Relaxed structures from a DFT study of Cr at the coincidence interface of Cu(111) with Ta-terminated WC-type TaN(0001)

They can include metastable forms and reference structures, such as a clean host or a free molecule. Learned potentials proposed many of the starting structures, and made any amorphous part.

A slab (CrCu83N27Ta36, net moment 4.2 μB), relaxed in r2SCAN with the first 30 atoms held:
147
Lattice="7.5849 4.3791 0 -7.5849 4.3791 0 0 0 36.35" pbc="T T F"
N 2.486 1.462 13.709
N -0.051 2.927 13.709
N 5.006 2.927 13.709
N -2.579 4.377 13.709
N 2.478 4.377 13.709
N 7.534 4.377 13.709
N -0.042 5.842 13.709
N 5.014 5.842 13.709
N 2.478 7.306 13.709
Ta -0.865 1.463 15.178
Ta -3.431 2.9 15.178
Ta 1.625 2.899 15.178
Ta -5.961 4.404 15.178
Ta -0.904 4.404 15.178
Ta 4.153 4.404 15.178
Ta -3.393 5.842 15.178
Ta 1.663 5.842 15.178
Ta -0.903 7.279 15.178
Cu -1.906 1.466 17.493
Cu 0.795 1.462 17.453
Cu -5.442 3.501 17.493
Cu -0.385 3.501 17.493
Cu 4.671 3.501 17.493
Cu -2.908 3.8 17.493
Cu 2.148 3.8 17.493
Cu -4.435 5.845 17.493
Cu -1.733 5.841 17.453
Cu 0.622 5.845 17.493
Cu 3.323 5.841 17.453
Cu -0.38 8.179 17.493
Ta -0.891 1.462 6.501
Ta -3.419 2.922 6.501
Ta 1.638 2.922 6.501
Ta -5.947 4.382 6.501
Ta -0.89 4.382 6.501
Ta 4.166 4.382 6.5
Ta -3.419 5.841 6.501
Ta 1.638 5.841 6.5
Ta -0.89 7.301 6.501
N 2.481 1.462 7.972
N -0.048 2.922 7.972
N 5.009 2.922 7.972
N -2.576 4.382 7.972
N 2.481 4.382 7.972
N 7.537 4.382 7.972
N -0.048 5.841 7.972
N 5.009 5.842 7.972
N 2.48 7.301 7.972
Ta -0.891 1.462 9.386
Ta -3.419 2.922 9.386
Ta 1.638 2.922 9.386
Ta -5.947 4.382 9.386
Ta -0.89 4.382 9.386
Ta 4.166 4.382 9.386
Ta -3.419 5.841 9.386
Ta 1.638 5.841 9.386
Ta -0.89 7.301 9.386
N 2.481 1.462 10.838
N -0.048 2.922 10.838
N 5.009 2.922 10.837
N -2.576 4.382 10.837
N 2.48 4.381 10.837
N 7.537 4.381 10.837
N -0.047 5.841 10.837
N 5.009 5.841 10.837
N 2.48 7.301 10.837
Ta -0.891 1.462 12.284
Ta -3.419 2.922 12.284
Ta 1.638 2.922 12.284
Ta -5.947 4.381 12.284
Ta -0.89 4.381 12.284
Ta 4.166 4.381 12.284
Ta -3.419 5.841 12.284
Ta 1.638 5.841 12.284
Ta -0.89 7.301 12.284
Cu -0.482 0.771 19.571
Cu -4.22 2.916 19.57
Cu -1.732 2.924 19.563
Cu 0.836 2.917 19.571
Cu 3.325 2.922 19.563
Cu -5.549 5.082 19.571
Cu -0.492 5.082 19.572
Cu 2.046 5.15 19.571
Cu 4.565 5.081 19.572
Cu -3.01 5.15 19.57
Cu -1.692 7.296 19.571
Cu 0.797 7.303 19.563
Cu -2.991 2.186 21.636
Cu -0.467 2.202 21.635
Cu 2.065 2.187 21.636
Cu -6.797 4.382 21.637
Cu -4.26 4.384 21.629
Cu -1.74 4.382 21.637
Cu 0.796 4.384 21.636
Cu 3.316 4.378 21.636
Cu 5.853 4.384 21.636
Cu -2.992 6.58 21.636
Cu -0.459 6.568 21.636
Cu 2.065 6.579 21.637
Cu -1.732 1.466 23.705
Cu 0.791 1.468 23.694
Cu 2.061 3.65 23.706
Cu -5.522 3.656 23.699
Cu -2.996 3.654 23.698
Cu -0.47 3.658 23.706
Cu 4.591 3.651 23.706
Cu -4.257 5.843 23.697
Cu -1.723 5.848 23.693
Cu 0.803 5.845 23.705
Cu 3.327 5.836 23.694
Cu -0.464 8.035 23.706
Cu -0.47 0.741 25.768
Cu -4.257 2.911 25.754
Cu -1.737 2.93 25.776
Cu 0.792 2.928 25.768
Cu 3.328 2.916 25.776
Cu -5.534 5.122 25.753
Cu -2.979 5.123 25.753
Cu -0.459 5.121 25.768
Cu 2.066 5.107 25.768
Cu 4.59 5.108 25.768
Cu -1.721 7.307 25.769
Cu 0.808 7.309 25.777
Cu -2.972 2.171 27.84
Cu -0.46 2.196 27.835
Cu 2.053 2.227 27.839
Cu -6.815 4.383 27.84
Cu -1.694 4.384 27.839
Cu 0.802 4.387 27.83
Cu 3.331 4.389 27.834
Cu 5.859 4.387 27.831
Cu 2.047 6.55 27.84
Cu -2.976 6.605 27.84
Cu -0.464 6.575 27.835
Cr -4.255 4.387 27.886
Cu -1.713 1.461 29.884
Cu 0.811 1.461 29.876
Cu -5.541 3.644 29.948
Cu -2.97 3.644 29.947
Cu -0.45 3.648 29.884
Cu 2.067 3.671 29.884
Cu 4.592 3.672 29.884
Cu -1.736 5.841 29.877
Cu 0.788 5.84 29.885
Cu -4.255 5.871 29.947
Cu 3.33 5.857 29.876
Cu -0.476 8.027 29.885

A slab (CrCu83N27Ta36, net moment 4.4 μB), relaxed in r2SCAN with the first 30 atoms held:
147
Lattice="7.5849 4.3791 0 -7.5849 4.3791 0 0 0 36.35" pbc="T T F"
N 2.486 1.462 13.709
N -0.051 2.927 13.709
N 5.006 2.927 13.709
N -2.579 4.377 13.709
N 2.478 4.377 13.709
N 7.534 4.377 13.709
N -0.042 5.842 13.709
N 5.014 5.842 13.709
N 2.478 7.306 13.709
Ta -0.865 1.463 15.178
Ta -3.431 2.9 15.178
Ta 1.625 2.899 15.178
Ta -5.961 4.404 15.178
Ta -0.904 4.404 15.178
Ta 4.153 4.404 15.178
Ta -3.393 5.842 15.178
Ta 1.663 5.842 15.178
Ta -0.903 7.279 15.178
Cu -1.906 1.466 17.493
Cu 0.795 1.462 17.453
Cu -5.442 3.501 17.493
Cu -0.385 3.501 17.493
Cu 4.671 3.501 17.493
Cu -2.908 3.8 17.493
Cu 2.148 3.8 17.493
Cu -4.435 5.845 17.493
Cu -1.733 5.841 17.453
Cu 0.622 5.845 17.493
Cu 3.323 5.841 17.453
Cu -0.38 8.179 17.493
Ta -0.89 1.462 6.5
Ta -3.419 2.922 6.5
Ta 1.638 2.922 6.5
Ta -5.947 4.382 6.5
Ta -0.89 4.382 6.5
Ta 4.166 4.382 6.5
Ta -3.419 5.841 6.5
Ta 1.638 5.841 6.5
Ta -0.89 7.301 6.5
N 2.481 1.462 7.971
N -0.048 2.922 7.971
N 5.009 2.922 7.971
N -2.576 4.382 7.971
N 2.48 4.382 7.971
N 7.537 4.382 7.971
N -0.048 5.842 7.971
N 5.009 5.842 7.971
N 2.48 7.301 7.971
Ta -0.89 1.462 9.386
Ta -3.419 2.922 9.386
Ta 1.638 2.922 9.386
Ta -5.947 4.382 9.386
Ta -0.89 4.382 9.386
Ta 4.166 4.382 9.386
Ta -3.419 5.841 9.386
Ta 1.638 5.841 9.386
Ta -0.89 7.301 9.386
N 2.481 1.462 10.837
N -0.048 2.922 10.837
N 5.009 2.922 10.837
N -2.576 4.382 10.837
N 2.48 4.381 10.837
N 7.537 4.381 10.837
N -0.047 5.842 10.837
N 5.009 5.841 10.837
N 2.48 7.301 10.837
Ta -0.891 1.462 12.284
Ta -3.418 2.922 12.284
Ta 1.638 2.922 12.284
Ta -5.947 4.381 12.284
Ta -0.89 4.381 12.284
Ta 4.166 4.381 12.284
Ta -3.419 5.841 12.284
Ta 1.638 5.841 12.284
Ta -0.89 7.301 12.284
Cu -0.482 0.77 19.571
Cu -4.22 2.917 19.571
Cu -1.732 2.923 19.564
Cu 0.836 2.916 19.571
Cu 3.325 2.923 19.564
Cu -5.549 5.082 19.572
Cu -3.01 5.15 19.571
Cu -0.492 5.081 19.572
Cu 2.046 5.15 19.571
Cu 4.564 5.081 19.572
Cu -1.692 7.295 19.571
Cu 0.797 7.302 19.564
Cu -2.992 2.186 21.637
Cu -0.464 2.2 21.637
Cu 2.066 2.187 21.638
Cu -6.797 4.381 21.638
Cu -4.26 4.384 21.633
Cu -1.739 4.38 21.638
Cu 0.797 4.383 21.634
Cu 3.316 4.38 21.638
Cu 5.853 4.382 21.633
Cu -2.991 6.579 21.637
Cu -0.461 6.565 21.637
Cu 2.065 6.579 21.637
Cu -1.73 1.462 23.7
Cu 0.798 1.465 23.701
Cu -5.523 3.655 23.701
Cu -2.996 3.652 23.701
Cu -0.464 3.654 23.703
Cu 2.061 3.652 23.707
Cu 4.589 3.653 23.703
Cu -4.257 5.843 23.702
Cu -1.729 5.841 23.699
Cu 0.801 5.841 23.702
Cu 3.325 5.841 23.701
Cu -0.468 8.031 23.701
Cu -0.463 0.736 25.763
Cu -4.258 2.921 25.764
Cu -1.726 2.924 25.763
Cu 0.801 2.925 25.775
Cu 3.327 2.924 25.774
Cu -5.521 5.116 25.768
Cu -2.994 5.115 25.763
Cu -0.462 5.113 25.768
Cu 2.064 5.112 25.774
Cu 4.59 5.112 25.767
Cu -1.731 7.303 25.764
Cu 0.801 7.3 25.763
Cu -2.983 2.197 27.818
Cu -0.455 2.198 27.828
Cu 2.067 2.199 27.849
Cu -6.781 4.378 27.817
Cu -4.256 4.379 27.817
Cu -1.731 4.389 27.817
Cu 0.806 4.384 27.848
Cu 3.329 4.383 27.847
Cu 5.864 4.39 27.817
Cu -2.995 6.578 27.828
Cu -0.468 6.576 27.818
Cu 2.067 6.568 27.828
Cu 0.778 1.424 29.869
Cu -1.726 1.465 29.871
Cu -5.518 3.655 29.87
Cu -2.991 3.655 29.865
Cu -0.509 3.654 29.869
Cu 4.641 3.655 29.868
Cu -4.231 5.804 29.869
Cu -1.726 5.844 29.872
Cu 0.779 5.885 29.869
Cu 3.354 5.884 29.869
Cu -0.463 8.034 29.865
Cr 2.066 3.655 30.106

A slab (CrCu84N27Ta36, net moment 2.4 μB), relaxed in r2SCAN with the first 30 atoms held:
148
Lattice="7.5849 4.3791 0 -7.5849 4.3791 0 0 0 36.35" pbc="T T F"
N 2.486 1.462 13.709
N -0.051 2.927 13.709
N 5.006 2.927 13.709
N -2.579 4.377 13.709
N 2.478 4.377 13.709
N 7.534 4.377 13.709
N -0.042 5.842 13.709
N 5.014 5.842 13.709
N 2.478 7.306 13.709
Ta -0.865 1.463 15.178
Ta -3.431 2.9 15.178
Ta 1.625 2.899 15.178
Ta -5.961 4.404 15.178
Ta -0.904 4.404 15.178
Ta 4.153 4.404 15.178
Ta -3.393 5.842 15.178
Ta 1.663 5.842 15.178
Ta -0.903 7.279 15.178
Cu -1.906 1.466 17.493
Cu 0.795 1.462 17.453
Cu -5.442 3.501 17.493
Cu -0.385 3.501 17.493
Cu 4.671 3.501 17.493
Cu -2.908 3.8 17.493
Cu 2.148 3.8 17.493
Cu -4.435 5.845 17.493
Cu -1.733 5.841 17.453
Cu 0.622 5.845 17.493
Cu 3.323 5.841 17.453
Cu -0.38 8.179 17.493
Cr -4.26 4.383 4.344
Ta -0.892 1.46 6.5
Ta -3.406 2.9 6.502
Ta 1.635 2.927 6.487
Ta -5.973 4.382 6.502
Ta -0.884 4.382 6.486
Ta 4.169 4.382 6.5
Ta 1.635 5.836 6.487
Ta -3.406 5.864 6.502
Ta -0.892 7.304 6.5
N 2.477 1.469 7.965
N -0.046 2.924 7.962
N 5.015 2.933 7.972
N -2.569 4.382 7.964
N 2.478 4.382 7.962
N 7.525 4.382 7.972
N -0.047 5.839 7.962
N 5.015 5.831 7.972
N 2.477 7.295 7.964
Ta -0.89 1.463 9.389
Ta -3.419 2.922 9.386
Ta 1.638 2.922 9.385
Ta -5.947 4.382 9.386
Ta -0.89 4.382 9.385
Ta 4.165 4.382 9.389
Ta -3.419 5.841 9.386
Ta 1.638 5.841 9.385
Ta -0.89 7.3 9.389
N 2.481 1.462 10.835
N -0.047 2.923 10.836
N 5.009 2.922 10.837
N -2.576 4.382 10.835
N 2.48 4.381 10.836
N 7.537 4.381 10.837
N -0.047 5.841 10.836
N 5.009 5.842 10.837
N 2.48 7.301 10.835
Ta -0.891 1.462 12.284
Ta -3.419 2.922 12.284
Ta 1.638 2.922 12.284
Ta -5.947 4.381 12.283
Ta -0.89 4.381 12.284
Ta 4.166 4.381 12.284
Ta -3.419 5.841 12.284
Ta 1.637 5.841 12.284
Ta -0.89 7.301 12.284
Cu -0.482 0.771 19.571
Cu -4.22 2.917 19.571
Cu -1.732 2.923 19.564
Cu 0.836 2.917 19.571
Cu 3.325 2.923 19.564
Cu -5.549 5.081 19.572
Cu -3.01 5.15 19.571
Cu -0.492 5.081 19.572
Cu 2.046 5.15 19.571
Cu 4.565 5.081 19.571
Cu -1.692 7.296 19.571
Cu 0.797 7.302 19.564
Cu -2.991 2.187 21.637
Cu -0.464 2.2 21.637
Cu 2.066 2.187 21.637
Cu -6.797 4.381 21.638
Cu -4.26 4.384 21.633
Cu -1.74 4.381 21.638
Cu 0.796 4.384 21.633
Cu 3.317 4.381 21.638
Cu 5.853 4.383 21.633
Cu -2.992 6.579 21.637
Cu -0.463 6.566 21.637
Cu 2.065 6.579 21.637
Cu -1.73 1.463 23.701
Cu 0.797 1.463 23.7
Cu -5.523 3.655 23.702
Cu -2.996 3.652 23.702
Cu -0.467 3.655 23.702
Cu 2.06 3.652 23.702
Cu 4.59 3.655 23.702
Cu -4.258 5.842 23.701
Cu -1.731 5.842 23.7
Cu 0.799 5.842 23.701
Cu 3.326 5.842 23.7
Cu -0.468 8.031 23.702
Cu -0.465 0.735 25.767
Cu -4.258 2.924 25.767
Cu -1.729 2.924 25.766
Cu 0.799 2.924 25.767
Cu 3.327 2.924 25.766
Cu -5.522 5.114 25.767
Cu -2.993 5.114 25.767
Cu -0.465 5.114 25.767
Cu 2.063 5.114 25.767
Cu 4.591 5.114 25.767
Cu -1.729 7.303 25.767
Cu 0.799 7.303 25.766
Cu -2.99 2.196 27.826
Cu -0.461 2.196 27.826
Cu 2.067 2.196 27.826
Cu -6.782 4.386 27.826
Cu -4.254 4.386 27.826
Cu -1.726 4.386 27.826
Cu 0.802 4.386 27.826
Cu 3.331 4.386 27.826
Cu 5.859 4.386 27.825
Cu -2.99 6.575 27.826
Cu -0.462 6.576 27.826
Cu 2.067 6.575 27.826
Cu -1.726 1.466 29.867
Cu 0.802 1.466 29.868
Cu -5.519 3.656 29.867
Cu -2.991 3.656 29.867
Cu -0.462 3.656 29.867
Cu 2.066 3.656 29.867
Cu 4.594 3.656 29.867
Cu -4.255 5.845 29.867
Cu -1.726 5.845 29.868
Cu 0.802 5.845 29.867
Cu 3.33 5.845 29.868
Cu -0.463 8.035 29.867

A slab (CrCu84N27Ta36, net moment 4.8 μB), relaxed in r2SCAN with the first 30 atoms held:
148
Lattice="7.5849 4.3791 0 -7.5849 4.3791 0 0 0 36.35" pbc="T T F"
N 2.486 1.462 13.709
N -0.051 2.927 13.709
N 5.006 2.927 13.709
N -2.579 4.377 13.709
N 2.478 4.377 13.709
N 7.534 4.377 13.709
N -0.042 5.842 13.709
N 5.014 5.842 13.709
N 2.478 7.306 13.709
Ta -0.865 1.463 15.178
Ta -3.431 2.9 15.178
Ta 1.625 2.899 15.178
Ta -5.961 4.404 15.178
Ta -0.904 4.404 15.178
Ta 4.153 4.404 15.178
Ta -3.393 5.842 15.178
Ta 1.663 5.842 15.178
Ta -0.903 7.279 15.178
Cu -1.906 1.466 17.493
Cu 0.795 1.462 17.453
Cu -5.442 3.501 17.493
Cu -0.385 3.501 17.493
Cu 4.671 3.501 17.493
Cu -2.908 3.8 17.493
Cu 2.148 3.8 17.493
Cu -4.435 5.845 17.493
Cu -1.733 5.841 17.453
Cu 0.622 5.845 17.493
Cu 3.323 5.841 17.453
Cu -0.38 8.179 17.493
Ta -0.89 1.462 6.5
Ta -3.419 2.922 6.5
Ta 1.638 2.922 6.5
Ta -5.947 4.382 6.5
Ta -0.89 4.382 6.5
Ta 4.166 4.382 6.5
Ta -3.419 5.841 6.5
Ta 1.638 5.841 6.5
Ta -0.89 7.301 6.5
N 2.481 1.462 7.971
N -0.048 2.922 7.971
N 5.009 2.922 7.971
N -2.576 4.382 7.971
N 2.48 4.382 7.971
N 7.537 4.382 7.971
N -0.048 5.842 7.971
N 5.009 5.842 7.971
N 2.48 7.301 7.971
Ta -0.891 1.462 9.386
Ta -3.419 2.922 9.386
Ta 1.638 2.922 9.386
Ta -5.947 4.382 9.386
Ta -0.89 4.382 9.386
Ta 4.166 4.382 9.386
Ta -3.419 5.841 9.386
Ta 1.638 5.841 9.386
Ta -0.89 7.301 9.386
N 2.481 1.462 10.837
N -0.048 2.922 10.837
N 5.009 2.922 10.837
N -2.576 4.382 10.837
N 2.48 4.381 10.837
N 7.537 4.382 10.837
N -0.047 5.842 10.837
N 5.009 5.841 10.837
N 2.48 7.301 10.837
Ta -0.891 1.462 12.284
Ta -3.418 2.922 12.284
Ta 1.638 2.922 12.284
Ta -5.947 4.381 12.284
Ta -0.89 4.381 12.284
Ta 4.166 4.381 12.284
Ta -3.419 5.841 12.284
Ta 1.638 5.841 12.284
Ta -0.89 7.301 12.284
Cu -0.482 0.771 19.57
Cu -4.221 2.917 19.571
Cu -1.733 2.923 19.564
Cu 0.837 2.917 19.571
Cu 3.326 2.924 19.564
Cu -5.548 5.082 19.572
Cu -0.492 5.08 19.572
Cu 4.564 5.082 19.572
Cu -3.01 5.15 19.57
Cu 2.046 5.15 19.57
Cu -1.692 7.295 19.571
Cu 0.797 7.302 19.564
Cu -2.994 2.188 21.638
Cu -0.464 2.201 21.634
Cu 2.068 2.188 21.638
Cu -6.796 4.38 21.635
Cu -4.26 4.385 21.634
Cu -1.741 4.38 21.639
Cu 0.797 4.383 21.634
Cu 3.316 4.382 21.639
Cu 5.852 4.383 21.63
Cu -2.991 6.579 21.638
Cu -0.463 6.563 21.638
Cu 2.063 6.579 21.638
Cu -1.733 1.464 23.694
Cu 0.799 1.465 23.693
Cu -5.525 3.655 23.701
Cu -3.001 3.655 23.707
Cu -0.467 3.654 23.701
Cu 2.063 3.655 23.707
Cu 4.59 3.655 23.701
Cu -4.254 5.844 23.706
Cu -1.732 5.838 23.705
Cu 0.798 5.838 23.706
Cu 3.321 5.844 23.705
Cu -0.469 8.028 23.695
Cu -0.466 0.734 25.743
Cu -4.266 2.928 25.775
Cu -1.734 2.925 25.76
Cu 0.802 2.926 25.762
Cu 3.333 2.927 25.775
Cu -5.519 5.116 25.762
Cu -2.994 5.113 25.786
Cu -0.466 5.106 25.775
Cu 2.062 5.113 25.786
Cu 4.586 5.116 25.761
Cu -1.73 7.298 25.762
Cu 0.797 7.298 25.761
Cu -2.998 2.2 27.819
Cu -0.463 2.194 27.801
Cu 2.071 2.199 27.82
Cu -6.785 4.386 27.801
Cu -4.265 4.389 27.845
Cu -1.725 4.375 27.846
Cu 0.799 4.376 27.845
Cu 3.339 4.388 27.846
Cu 5.859 4.387 27.799
Cu -2.983 6.581 27.847
Cu -0.463 6.567 27.819
Cu 2.059 6.581 27.846
Cu -1.751 1.479 29.839
Cu 0.822 1.478 29.843
Cu -0.464 8.008 29.838
Cu -0.463 3.629 29.907
Cu -5.542 3.668 29.907
Cu -3.004 3.657 29.881
Cu 2.076 3.657 29.882
Cu 4.616 3.668 29.908
Cu -1.724 5.833 29.883
Cu 0.797 5.833 29.882
Cu -4.249 5.853 29.882
Cu 3.321 5.853 29.883
Cr -0.473 0.731 31.899

A slab (CrCu84N27Ta36, net moment 4.8 μB), relaxed in r2SCAN with the first 30 atoms held:
148
Lattice="7.5849 4.3791 0 -7.5849 4.3791 0 0 0 36.35" pbc="T T F"
N 2.486 1.462 13.709
N -0.051 2.927 13.709
N 5.006 2.927 13.709
N -2.579 4.377 13.709
N 2.478 4.377 13.709
N 7.534 4.377 13.709
N -0.042 5.842 13.709
N 5.014 5.842 13.709
N 2.478 7.306 13.709
Ta -0.865 1.463 15.178
Ta -3.431 2.9 15.178
Ta 1.625 2.899 15.178
Ta -5.961 4.404 15.178
Ta -0.904 4.404 15.178
Ta 4.153 4.404 15.178
Ta -3.393 5.842 15.178
Ta 1.663 5.842 15.178
Ta -0.903 7.279 15.178
Cu -1.906 1.466 17.493
Cu 0.795 1.462 17.453
Cu -5.442 3.501 17.493
Cu -0.385 3.501 17.493
Cu 4.671 3.501 17.493
Cu -2.908 3.8 17.493
Cu 2.148 3.8 17.493
Cu -4.435 5.845 17.493
Cu -1.733 5.841 17.453
Cu 0.622 5.845 17.493
Cu 3.323 5.841 17.453
Cu -0.38 8.179 17.493
Ta -0.89 1.462 6.5
Ta -3.419 2.922 6.5
Ta 1.638 2.922 6.5
Ta -5.947 4.382 6.5
Ta -0.89 4.382 6.5
Ta 4.166 4.382 6.5
Ta -3.419 5.841 6.5
Ta 1.638 5.841 6.5
Ta -0.89 7.301 6.5
N 2.481 1.462 7.971
N -0.048 2.922 7.971
N 5.009 2.922 7.971
N -2.576 4.382 7.971
N 2.48 4.382 7.971
N 7.537 4.382 7.971
N -0.048 5.842 7.971
N 5.009 5.842 7.971
N 2.48 7.301 7.971
Ta -0.89 1.462 9.386
Ta -3.419 2.922 9.386
Ta 1.638 2.922 9.386
Ta -5.947 4.382 9.386
Ta -0.89 4.382 9.386
Ta 4.166 4.382 9.386
Ta -3.419 5.841 9.386
Ta 1.638 5.841 9.386
Ta -0.89 7.301 9.386
N 2.481 1.462 10.837
N -0.048 2.922 10.837
N 5.009 2.922 10.837
N -2.576 4.382 10.837
N 2.48 4.381 10.837
N 7.537 4.381 10.837
N -0.047 5.842 10.837
N 5.009 5.841 10.837
N 2.48 7.301 10.837
Ta -0.891 1.462 12.284
Ta -3.419 2.922 12.284
Ta 1.638 2.922 12.284
Ta -5.947 4.381 12.284
Ta -0.89 4.381 12.284
Ta 4.166 4.381 12.284
Ta -3.419 5.841 12.284
Ta 1.638 5.841 12.284
Ta -0.89 7.301 12.284
Cu -0.482 0.771 19.571
Cu -4.22 2.916 19.571
Cu -1.731 2.924 19.563
Cu 0.836 2.917 19.571
Cu 3.325 2.923 19.563
Cu -5.549 5.082 19.572
Cu -0.492 5.082 19.572
Cu 2.047 5.15 19.571
Cu 4.565 5.08 19.571
Cu -3.009 5.15 19.571
Cu -1.691 7.296 19.571
Cu 0.797 7.302 19.564
Cu -2.99 2.185 21.636
Cu -0.465 2.201 21.637
Cu 2.065 2.188 21.637
Cu -6.798 4.381 21.637
Cu -4.26 4.384 21.631
Cu -1.738 4.381 21.637
Cu 0.797 4.383 21.634
Cu 3.317 4.379 21.638
Cu 5.853 4.384 21.634
Cu -2.99 6.58 21.636
Cu -0.461 6.567 21.637
Cu 2.065 6.578 21.637
Cu -1.731 1.462 23.705
Cu 0.794 1.466 23.698
Cu -5.524 3.654 23.697
Cu -2.995 3.651 23.697
Cu -0.467 3.656 23.706
Cu 2.059 3.652 23.706
Cu 4.591 3.654 23.706
Cu -4.257 5.844 23.696
Cu -1.726 5.845 23.698
Cu 0.801 5.842 23.705
Cu 3.326 5.838 23.698
Cu -0.468 8.033 23.705
Cu -0.468 0.738 25.773
Cu -4.257 2.919 25.752
Cu -1.729 2.924 25.769
Cu 0.795 2.925 25.774
Cu 3.328 2.924 25.768
Cu -5.526 5.117 25.752
Cu -2.988 5.116 25.752
Cu -0.462 5.117 25.774
Cu 2.065 5.11 25.773
Cu 4.59 5.11 25.774
Cu -1.725 7.304 25.774
Cu 0.799 7.303 25.769
Cu -2.993 2.194 27.823
Cu -0.46 2.195 27.846
Cu 2.063 2.195 27.823
Cu -6.782 4.39 27.822
Cu -4.254 4.386 27.787
Cu -1.725 4.389 27.823
Cu 0.803 4.386 27.836
Cu 3.331 4.387 27.846
Cu 5.86 4.386 27.836
Cu -2.986 6.574 27.823
Cu -0.462 6.575 27.846
Cu 2.071 6.573 27.822
Cu -5.538 3.644 29.844
Cu -2.971 3.644 29.846
Cu -4.254 5.868 29.845
Cu -1.721 1.463 29.88
Cu 0.819 1.456 29.907
Cu -0.456 3.653 29.879
Cu 2.066 3.661 29.88
Cu 4.596 3.661 29.879
Cu -1.742 5.836 29.906
Cu 0.798 5.842 29.88
Cu 3.331 5.864 29.906
Cu -0.467 8.033 29.879
Cr -4.26 4.387 31.908

A slab (CrCu84N27Ta36, net moment 2.3 μB), relaxed in r2SCAN with the first 30 atoms held:
148
Lattice="7.5849 4.3791 0 -7.5849 4.3791 0 0 0 36.35" pbc="T T F"
N 2.486 1.462 13.709
N -0.051 2.927 13.709
N 5.006 2.927 13.709
N -2.579 4.377 13.709
N 2.478 4.377 13.709
N 7.534 4.377 13.709
N -0.042 5.842 13.709
N 5.014 5.842 13.709
N 2.478 7.306 13.709
Ta -0.865 1.463 15.178
Ta -3.431 2.9 15.178
Ta 1.625 2.899 15.178
Ta -5.961 4.404 15.178
Ta -0.904 4.404 15.178
Ta 4.153 4.404 15.178
Ta -3.393 5.842 15.178
Ta 1.663 5.842 15.178
Ta -0.903 7.279 15.178
Cu -1.906 1.466 17.493
Cu 0.795 1.462 17.453
Cu -5.442 3.501 17.493
Cu -0.385 3.501 17.493
Cu 4.671 3.501 17.493
Cu -2.908 3.8 17.493
Cu 2.148 3.8 17.493
Cu -4.435 5.845 17.493
Cu -1.733 5.841 17.453
Cu 0.622 5.845 17.493
Cu 3.323 5.841 17.453
Cu -0.38 8.179 17.493
Cr 7.536 4.38 4.327
Ta -0.898 1.475 6.501
Ta -3.418 2.924 6.5
Ta 1.638 2.922 6.487
Ta -5.932 4.382 6.501
Ta -0.892 4.382 6.5
Ta 4.166 4.382 6.487
Ta -3.418 5.84 6.499
Ta 1.638 5.842 6.487
Ta -0.898 7.288 6.502
N 2.487 1.469 7.971
N -0.046 2.931 7.971
N 5 2.92 7.971
N -2.576 4.382 7.969
N 2.48 4.382 7.95
N 7.537 4.382 7.966
N -0.045 5.833 7.971
N 5 5.844 7.971
N 2.487 7.295 7.971
Ta -0.89 1.462 9.387
Ta -3.419 2.921 9.389
Ta 1.638 2.922 9.384
Ta -5.947 4.382 9.387
Ta -0.89 4.382 9.389
Ta 4.166 4.381 9.383
Ta -3.419 5.842 9.389
Ta 1.638 5.841 9.384
Ta -0.89 7.301 9.387
N 2.48 1.463 10.837
N -0.047 2.922 10.837
N 5.008 2.923 10.837
N -2.576 4.382 10.84
N 2.48 4.381 10.835
N 7.537 4.381 10.836
N -0.047 5.842 10.837
N 5.009 5.841 10.837
N 2.48 7.301 10.837
Ta -0.891 1.462 12.283
Ta -3.419 2.922 12.284
Ta 1.638 2.922 12.283
Ta -5.947 4.381 12.283
Ta -0.89 4.381 12.284
Ta 4.166 4.381 12.283
Ta -3.419 5.841 12.284
Ta 1.638 5.841 12.283
Ta -0.89 7.301 12.283
Cu -0.482 0.77 19.571
Cu -4.22 2.916 19.571
Cu -1.732 2.923 19.564
Cu 0.836 2.916 19.571
Cu 3.324 2.923 19.564
Cu -5.549 5.081 19.572
Cu -3.011 5.15 19.571
Cu -0.492 5.081 19.572
Cu 2.046 5.15 19.571
Cu 4.564 5.081 19.571
Cu -1.692 7.296 19.571
Cu 0.796 7.302 19.564
Cu -2.992 2.186 21.637
Cu -0.465 2.2 21.637
Cu 2.065 2.186 21.637
Cu -6.797 4.38 21.638
Cu -4.261 4.383 21.633
Cu -1.741 4.38 21.638
Cu 0.796 4.383 21.633
Cu 3.316 4.38 21.638
Cu 5.852 4.383 21.633
Cu -2.993 6.579 21.637
Cu -0.463 6.565 21.637
Cu 2.064 6.579 21.637
Cu -1.731 1.462 23.701
Cu 0.796 1.463 23.7
Cu -5.524 3.654 23.703
Cu -2.998 3.652 23.702
Cu -0.468 3.654 23.703
Cu 2.059 3.652 23.702
Cu 4.589 3.654 23.702
Cu -4.259 5.841 23.701
Cu -1.732 5.842 23.7
Cu 0.798 5.842 23.701
Cu 3.325 5.842 23.7
Cu -0.469 8.031 23.702
Cu -0.466 0.734 25.767
Cu -4.259 2.923 25.767
Cu -1.731 2.923 25.766
Cu 0.797 2.923 25.767
Cu 3.326 2.923 25.766
Cu -5.523 5.113 25.767
Cu -2.995 5.113 25.767
Cu -0.467 5.113 25.767
Cu 2.062 5.113 25.767
Cu 4.59 5.113 25.767
Cu -1.731 7.303 25.767
Cu 0.798 7.302 25.766
Cu -2.992 2.195 27.826
Cu -0.463 2.195 27.826
Cu 2.065 2.196 27.826
Cu -6.784 4.385 27.826
Cu -4.256 4.385 27.826
Cu -1.727 4.385 27.826
Cu 0.801 4.385 27.826
Cu 3.329 4.385 27.826
Cu 5.857 4.385 27.826
Cu -2.991 6.574 27.826
Cu -0.463 6.575 27.826
Cu 2.066 6.574 27.826
Cu -1.728 1.465 29.867
Cu 0.8 1.465 29.868
Cu -5.52 3.655 29.867
Cu -2.993 3.655 29.867
Cu -0.464 3.655 29.867
Cu 2.064 3.655 29.867
Cu 4.593 3.655 29.867
Cu -4.256 5.844 29.867
Cu -1.728 5.844 29.868
Cu 0.8 5.844 29.867
Cu 3.329 5.844 29.868
Cu -0.464 8.034 29.867
